{"compound": "ordered Mg₀.₂Cd₀.₈Te", "space_group": "R3m", "method": "SevenNet-l3i5+D3(BJ) (machine-learned potential)", "Hill shear modulus [GPa]": 10.84, "VRH Young's modulus [GPa]": 29.75, "elastic stiffness c11 [GPa]": 57.08, "elastic stiffness c12 [GPa]": 31.60, "elastic stiffness c13 [GPa]": 27.89, "elastic stiffness c33 [GPa]": 60.90}
{"compound": "MnNi₇", "space_group": "R3̄m", "method": "PET-OMat-S (machine-learned potential)", "Hill shear modulus [GPa]": 91.76, "VRH Young's modulus [GPa]": 237.6, "ω_max(Γ) of the simulation cell [cm-1]": 304.3, "Poisson's ratio (Hill)": 0.295, "longitudinal wave speed c_L in a polycrystal [km s⁻¹]": 5.998, "isotropic aggregate V_S [km s⁻¹]": 3.237}
{"compound": "Au₄B₄SSe₆Te", "space_group": "P1", "method": "PET-OMAD-S (machine-learned potential)", "Hill shear modulus [GPa]": 30.66, "VRH Young's modulus [GPa]": 78.84, "Poisson's ratio (Hill)": 0.286, "longitudinal wave speed c_L in a polycrystal [km s⁻¹]": 3.521, "isotropic aggregate V_S [km s⁻¹]": 1.929, "Θ_D (elastic) [K]": 242.3}
{"compound": "Pb4STe3", "space_group": "R3m", "method": "r2SCAN", "Hill shear modulus [GPa]": 19.04, "VRH Young's modulus [GPa]": 48.30, "elastic stiffness c11 [GPa]": 61.75, "elastic stiffness c12 [GPa]": 19.10, "elastic stiffness c13 [GPa]": 26.92}
{"compound": "rocksalt SeY", "method": "SevenNet-l3i5 (machine-learned potential)", "Hill shear modulus [GPa]": 22.96, "VRH Young's modulus [GPa]": 62.69, "elastic stiffness c11 [GPa]": 177.5, "elastic stiffness c12 [GPa]": 27.42, "elastic stiffness c44 [GPa]": 7.34, "Poisson's ratio (Hill)": 0.365}
{"compound": "Co₂IrLu₃", "space_group": "P3̄m1", "method": "SevenNet-0 (machine-learned potential)", "Hill shear modulus [GPa]": 36.31, "VRH Young's modulus [GPa]": 99.18, "elastic stiffness c11 [GPa]": 167.6, "elastic stiffness c12 [GPa]": 98.42, "elastic stiffness c13 [GPa]": 100.8, "elastic stiffness c33 [GPa]": 171.3}
{"compound": "C₅H₃Cl₂HgI₂As", "space_group": "C2/c", "method": "MACE-MPA-0+D3(BJ) (machine-learned potential)", "Hill shear modulus [GPa]": 4.75, "VRH Young's modulus [GPa]": 12.41, "Poisson's ratio (Hill)": 0.307}
{"compound": "COTe", "space_group": "R3m", "method": "vdW-DF2", "Hill shear modulus [GPa]": 3.59, "VRH Young's modulus [GPa]": 9.19, "elastic stiffness c11 [GPa]": 9.35, "elastic stiffness c12 [GPa]": 3.84, "elastic stiffness c13 [GPa]": 2.34}
{"compound": "Mg3Cd2HgSe6", "space_group": "P3m1", "method": "PET-OMat-S (machine-learned potential)", "Hill shear modulus [GPa]": 15.32, "VRH Young's modulus [GPa]": 41.18, "elastic stiffness c11 [GPa]": 65.61, "elastic stiffness c12 [GPa]": 36.43, "elastic stiffness c13 [GPa]": 30.62, "elastic stiffness c33 [GPa]": 70.18}
{"compound": "Al₃As₃BN", "space_group": "Cm", "method": "PET-MAD-S 1.6 (machine-learned potential)", "Hill shear modulus [GPa]": 54.21, "VRH Young's modulus [GPa]": 135.3, "Poisson's ratio (Hill)": 0.248, "longitudinal wave speed c_L in a polycrystal [km s⁻¹]": 6.376, "isotropic aggregate V_S [km s⁻¹]": 3.690, "Θ_D (elastic) [K]": 472.1}
{"compound": "Cu₃NbTe₄", "space_group": "I4̄2m", "method": "PBEsol", "Hill shear modulus [GPa]": 8.76, "VRH Young's modulus [GPa]": 25.07, "elastic stiffness c11 [GPa]": 71.09, "elastic stiffness c12 [GPa]": 57.62, "elastic stiffness c13 [GPa]": 54.77, "elastic stiffness c33 [GPa]": 73.29}
{"compound": "BaO₈P₂Te", "space_group": "C2/m", "method": "MACE-MPA-0 (machine-learned potential)", "Hill shear modulus [GPa]": 23.02, "VRH Young's modulus [GPa]": 60.89, "Poisson's ratio (Hill)": 0.323, "longitudinal wave speed c_L in a polycrystal [km s⁻¹]": 4.680, "isotropic aggregate V_S [km s⁻¹]": 2.396, "Θ_D (elastic) [K]": 319.1}
{"compound": "Co₂FePd₂Pt₄", "space_group": "Cm", "method": "PET-OMat-S (machine-learned potential)", "Hill shear modulus [GPa]": 76.24, "VRH Young's modulus [GPa]": 194.6, "Poisson's ratio (Hill)": 0.276, "longitudinal wave speed c_L in a polycrystal [km s⁻¹]": 4.040, "isotropic aggregate V_S [km s⁻¹]": 2.248, "Θ_D (elastic) [K]": 307.3}
{"compound": "Cs2K3AuO2Te", "space_group": "P-4m2", "method": "SevenNet-0 (machine-learned potential)", "Hill shear modulus [GPa]": 6.48, "VRH Young's modulus [GPa]": 17.30, "elastic stiffness c11 [GPa]": 30.65, "elastic stiffness c12 [GPa]": 7.35, "elastic stiffness c13 [GPa]": 8.77, "elastic stiffness c33 [GPa]": 49.55}
{"compound": "Hg₂SSe₄Zn₃", "space_group": "R3m", "method": "PET-MAD-S 1.6 (machine-learned potential)", "Hill shear modulus [GPa]": 21.23, "VRH Young's modulus [GPa]": 56.51, "elastic stiffness c11 [GPa]": 86.05, "elastic stiffness c12 [GPa]": 39.16, "elastic stiffness c13 [GPa]": 36.28, "elastic stiffness c33 [GPa]": 106.6}
{"compound": "GaInMgSe₄", "space_group": "R3m", "method": "PBEsol+D3", "Hill shear modulus [GPa]": 10.61, "VRH Young's modulus [GPa]": 29.75, "elastic stiffness c11 [GPa]": 77.49, "elastic stiffness c12 [GPa]": 40.56, "elastic stiffness c13 [GPa]": 35.65}
{"compound": "HfPdNiAl", "space_group": "P63mc", "method": "SevenNet-0 (machine-learned potential)", "Hill shear modulus [GPa]": 39.31, "VRH Young's modulus [GPa]": 108.7, "total energy with respect to the P3̄m1 structure [meV per atom]": -3.09, "Poisson's ratio (Hill)": 0.383, "longitudinal wave speed c_L in a polycrystal [km s⁻¹]": 4.612, "isotropic aggregate V_S [km s⁻¹]": 2.011}
{"compound": "KSbTe₂", "space_group": "R3m", "system": "at the lattice parameters of RbSbTe₂", "method": "r2SCAN", "Hill shear modulus [GPa]": 13.61, "VRH Young's modulus [GPa]": 33.92, "elastic stiffness c11 [GPa]": 44.81, "elastic stiffness c12 [GPa]": 13.14, "elastic stiffness c13 [GPa]": 10.98}
{"compound": "Ag₅Ti₂", "space_group": "I4/mmm", "method": "PET-OMat-S (machine-learned potential)", "Hill shear modulus [GPa]": 27.20, "VRH Young's modulus [GPa]": 74.23, "elastic stiffness c11 [GPa]": 147.5, "elastic stiffness c12 [GPa]": 40.19, "elastic stiffness c13 [GPa]": 85.59, "elastic stiffness c33 [GPa]": 103.2}
{"compound": "Hg₃Te₇Zn₄", "space_group": "R3m", "system": "43% unlike-species pairs, R3m ordering", "method": "PET-OMat-S (machine-learned potential)", "Hill shear modulus [GPa]": 16.83, "VRH Young's modulus [GPa]": 43.92, "elastic stiffness c11 [GPa]": 62.37, "elastic stiffness c12 [GPa]": 25.38, "elastic stiffness c13 [GPa]": 22.54, "elastic stiffness c33 [GPa]": 71.91}
{"compound": "Fe₄Mn₄Ni", "space_group": "I4/mmm", "method": "MEAM (force field)", "Hill shear modulus [GPa]": 59.49, "VRH Young's modulus [GPa]": 157.8, "elastic stiffness c11 [GPa]": 198.8, "elastic stiffness c12 [GPa]": 123.8, "elastic stiffness c13 [GPa]": 135.7, "elastic stiffness c33 [GPa]": 176.2}
{"compound": "C₂CoFeNi₄Zn₂", "space_group": "I4/mmm", "method": "PET-OMat-S (machine-learned potential)", "Hill shear modulus [GPa]": 84.52, "VRH Young's modulus [GPa]": 223.0, "elastic stiffness c11 [GPa]": 284.9, "elastic stiffness c12 [GPa]": 203.4, "elastic stiffness c13 [GPa]": 110.3, "elastic stiffness c33 [GPa]": 432.9}
{"compound": "K4Ge4As2SbP", "space_group": "Cm", "method": "PET-OMat-S (machine-learned potential)", "Hill shear modulus [GPa]": 17.35, "VRH Young's modulus [GPa]": 43.19, "Poisson's ratio (Hill)": 0.245, "longitudinal wave speed c_L in a polycrystal [km s⁻¹]": 3.791, "isotropic aggregate V_S [km s⁻¹]": 2.203, "Θ_D (elastic) [K]": 236.8}
{"compound": "CaLaTe₄Y₂", "space_group": "Imma", "system": "62% unlike-species pairs, Imma ordering", "method": "PET-OMat-S (machine-learned potential)", "Hill shear modulus [GPa]": 21.50, "VRH Young's modulus [GPa]": 56.62, "ω_max(Γ) of the simulation cell [cm-1]": 167.7, "energy relative to the P2/m ordering [meV per atom]": 18.92, "Poisson's ratio (Hill)": 0.317, "longitudinal wave speed c_L in a polycrystal [km s⁻¹]": 3.734}